Computed values

amorphous Si<sub>3</sub>N<sub>4</sub> bearing 4.3 fluorine atoms and 4.3 NH groups per square nanometer, reaction N-H* + MoCl5 → N-MoCl4* + HCl, in-plane cell area 1.16 nm², pressure of the gas 10 Pa by transition-state theory on optB88-vdW//r2SCAN+rVV10 (remark: r2SCAN+rVV10 missed its lab check on sticking probabilities; its edge-sharing tetrahedra may be unusually reactive; one patch of a glass that a learned potential made; the slab has a lower form) -> log10 of the net rate per site in s⁻¹, ignoring competing reactions (150 °C) 1.4, log10 of the net rate per site in s⁻¹, ignoring competing reactions (250 °C) 1.0, log10 of the net rate per site in s⁻¹, ignoring competing reactions (350 °C) 0.8, log10 of the net rate per site in s⁻¹, ignoring competing reactions (450 °C) 0.6
Ta at the Σ11 (113)[1-10] symmetric tilt grain boundary in fcc Ir, one solute atom per 0.86 nm² by r²SCAN (remark: only its sign was checked against measurements) -> Rice-Wang change in the work of separation per solute atom (negative if embrittling) (solute at its most stable site on either fracture surface) 0.04 eV, change in the work of separation per area (solute at its most stable site on either fracture surface) 0.01 J/m²
CoSi<sub>2</sub> ALD (thermal, substrate: Si-terminated CoSi<sub>2</sub>(111), pulse 1: Co(acetylacetonate)3, pulse 2: Si<sub>2</sub>Cl<sub>6</sub>, pulse 3: H<sub>2</sub>), doses: 10 Pa for 2 s then 100 Pa for 10 s then 100 Pa for 10 s, with 5 s purges, acac: acetylacetonate by a mean-field microkinetic model on rev-vdW-DF2 (worse than guessing on published processes) (remark: this model missed its lab check; growth from the precursor alone may be false; the model has no sink for the precursor's carbon, so any that stays limits growth; no growth of CoSi2, with solid SiO2 favoured; that may be false, as this functional puts deposition too far uphill) -> net Co growth per cycle (100 °C) 0.00 atoms/nm², net Si growth per cycle (100 °C) 0.00 atoms/nm²
tetragonal molybdenum disilicide (I4/mmm), anti-site disordering, long-range order parameter S = 0.76, with 1 fully ordered and 0 fully disordered by GGA-PBEsol -> shortest distance from Mo to the nearest Mo 2.47 Å, shortest distance from Mo to the nearest Si 2.32 Å, shortest distance from Si to the nearest Si 2.30 Å
reaction tmeda* → CH3N(CH3)CH2CHN(CH3)CH3* + H* on Si-terminated NiSi2(111), tmeda: tetramethylethylenediamine by RPBE//rev-vdW-DF2 (remark: the barrier may be too low, as DFT didn't follow the whole path; the reactant is unbound in this method, so this means little) -> activation barrier from the adsorbed reactant 1.26 eV
cyclo[CH<sub>2</sub>CH<sub>2</sub>CH<sub>2</sub>CH<sub>2</sub>CH<sub>2</sub>CH<sub>2</sub>]* → cyclo[CH<sub>2</sub>CH<sub>2</sub>CH<sub>2</sub>CH<sub>2</sub>CH<sub>2</sub>CH]* + H* on Rh(211) by r2SCAN+rVV10//rev-vdW-DF2 (remark: not checked against measurements; the slab's lower magnetic state isn't used) -> reaction energy (each species adsorbed separately) -0.30 eV
zinc oxide, La-for-Zn substitution (La<sub>Zn</sub>), net charge +1 e by GGA-PBEsol -> distance from La to O (the 3 nearest O) 2.24 Å, stretching force constant between La and O (the 3 nearest O) 8.4 eV/Å², distance from La to O (the 4th nearest O) 2.28 Å, stretching force constant between La and O (the 4th nearest O) 6.8 eV/Å²
polar orthorhombic (Pca21) ZrO<sub>2</sub>, (111) film, biaxial in-plane strain of -1% by GGA-PBEsol (remark: not checked against measurements) -> lattice constant a 5.233 Å, lattice constant b 5.032 Å, lattice constant c 5.054 Å
gaseous TeI4, name: tellurium tetraiodide by ωB97M-V without VV10//ωB97X-D3(BJ) -> dipole moment 1.07 D
amorphous oxide of In and Ga in the atomic ratio 1:1, O atom (bonded to 2 In and 1 Ga; 3.34 Å from the defect) at an O vacancy (charge +2; the missing O was bonded to 2 In and 1 Ga; nearest metals In at 2.1 Å, In at 2.4 Å, Ga at 2.6 Å, Ga at 3.6 Å and In at 3.7 Å) by r²SCAN (remark: such values missed their lab check; a learned potential made the glass; includes a lasting rearrangement of the glass) -> quadrupole coupling C_Q of ¹⁷O 4.07 MHz, field-gradient asymmetry η 0.84
one HCl molecule on free-standing graphene with a six-atom hole (one ring) whose 6 rim atoms each carry one H by transition-state theory on rev-vdW-DF2 on r2SCAN+rVV10 geometries (remark: not checked against measurements; rough, by a factor of ten or more; no tunnelling) -> log10 of the rate of crossing the barrier through the sheet in s⁻¹ (per opening, from the gas at 1 bar, 25 °C) -34.1, log10 of the rate of crossing the barrier through the sheet in s⁻¹ (per opening, from the gas at 1 bar, 400 °C) -12.5
a-HfO<sub>2</sub>/a-InGaZn<sub>4</sub>O<sub>7</sub> stack, added N atom (bonded to 1 N at 1.51 Å, 1 Ga at 1.86 Å, 1 Zn at 1.99 Å and 1 Hf at 2.09 Å; 0.5 Å into the amorphous InGaZn4O7 from the interface) at an O vacancy with 2 N in place of 2 O beside it (charge +2; 0.8 Å into the amorphous InGaZn4O7 from the interface) in a stack by HSE (remark: one small model of the interface; includes a wider rearrangement of the stack; atoms move off their sites) -> intrinsic-atomic-orbital (IAO) charge of N (ground state) -0.79 e
cubic aluminum (Fm-3m), O_i-S_Al defect pair (S off-center), 108-site cell, pair separation 4.99 Å, no common host neighbours, O with 4 and S with 5 Al neighbours by r²SCAN (remark: not checked against measurements; may include binding to the vacancy beside S; may not be converged with the k-mesh) -> binding energy (positive if they attract) 0.074 eV
an O vacancy near the interface of orthorhombic Hf0.5Zr0.5O2(100) on amorphous SiO2, 2.1 Å into the amorphous SiO2 from interface 2, at a site bonded to 2 Si by HISS (remark: one site in one model; a metastable level in HSE06; not converged with the cell's size; the same calculation in HSE06 missed its lab check) -> transition level above valence band of orthorhombic Hf0.5Zr0.5O2 (+2/+1) 2.94 eV
an extra Mo atom in silicon-rich hydrogenated amorphous silicon nitride (SiN:H) with 13% H, charge +4, Fermi level at mid-gap, mean over cells' lowest sites by HSE06 on r2SCAN geometries (remark: not checked against measurements; the glass is a bond-switching model; charge or spin leaves the guest in some cells) -> solution energy (against a free Mo atom) 2.85 eV
unmodified (-111) face of monoclinic-phase HfO<sub>2</sub>, top Hf atom (originally bonded to 6 O) carrying 1 OiPr (the surface has 1 H on its O atoms), surface area of 1.31 nm² per cell by r2SCAN+rVV10 -> Bader charge of the Hf atom 2.74 e, total Bader charge of the ligands -0.70 e, outward displacement of the Hf atom 0.00 Å, length of the Hf atom's shortest bond to the surface 2.04 Å, number of the Hf atom's remaining bonds to the surface 6
SiOCH, modeled as methylated amorphous SiO<sub>2</sub> with 2.8 Si-CH<sub>3</sub> and 1.4 OH per nm², reaction C4H12NSi* + NH3 → C4H14N2Si + H* at a full inhibitor layer of bis(dimethylamino)dimethylsilane (bound by SiMe2(NMe2)2 + H* → SiC4H12N* + C2H7N; 0.7 per nm²), in-plane cell area 1.45 nm², pressure of the gas 10 Pa by transition-state theory on r2SCAN+rVV10 (remark: this method missed its lab check on layers' densities and losses; one patch of a glass that a learned potential made; the slab may have a lower form) -> log10 of the rate constant of desorption of the gaseous product in s⁻¹ (250 °C) 10.7, log10 of the reaction probability per collision (250 °C) -16.4
gaseous AsI3⁺, doublet, cation of: arsenic triiodide by ωB97X-D3(BJ) -> As-I distance (center to ligand) 2.434 Å, smallest I-As-I angle 110 degrees, largest I-As-I angle 111 degrees
C at the coincidence interface of Ru(0001) with Ta-terminated WC-type TaN(0001), most stable interstitial site, one solute atom per 1.01 nm², matched at 16:13 surface cells, rotated by 13.9°, TaN strained by 2.2% and 2.2% by r²SCAN (remark: not checked against measurements; an idealized interface, with no sites tried inside the TaN) -> segregation energy from an interstitial site in bulk Ru (negative if bound) -2.35 eV
gas-phase reaction MoCl4(NCMe)2 → MoCl4(NCMe) + MeCN, NCMe: acetonitrile by PBE0-D3(BJ) (remark: this method missed its lab check) -> bond dissociation enthalpy at 298 K 52.8 kJ/mol, reaction entropy at 298 K and 1 bar 145 J/(mol K)
La-substituted wurtzite Al<sub>0.67</sub>Sc<sub>0.33</sub>N (8.33% cation-site substitution), (0001) layer biaxially strained by -2%, one quasi-random Al<sub>28</sub>Sc<sub>16</sub>La<sub>4</sub>N<sub>48</sub> structure, one polar domain by r²SCAN (remark: not checked against measurements) -> piezoelectric constant e33 1.86 C/m², piezoelectric constant e31 -0.65 C/m², piezoelectric constant e15 -0.58 C/m², piezoelectric constant e31,f of a clamped film -1.56 C/m²
gaseous Ta(NtBu)H⁻, doublet, anion of: (tert-butylimido)hydridotantalum by ωB97X-D3(BJ) -> zero-point energy 3.530 eV
anatase TiO2 with 1 Si for Ti in 8 formula units, (101) film at 0% biaxial strain, space group P-42m, the ideal anatase cell's axes by LDA (remark: the same calculation in PBEsol on the r2SCAN+rVV10 structure missed its lab check) -> optical permittivity along a 6.42, optical permittivity along b 6.42, optical permittivity along c 6.03
zinc cluster (n = 5) on a bare AlN(10-10) substrate, putative global minimum, unreacted with the surface by rev-vdW-DF2 (remark: the same calculation in r2SCAN+rVV10 missed its lab check) -> binding energy per atom against isolated adatoms (positive if bound) 0.13 eV, energy per atom relative to the bulk metal 0.23 eV, binding energy per atom against free atoms (positive if bound) 0.88 eV, energy to split into adsorbed clusters of 3 and 2 atoms 0.60 eV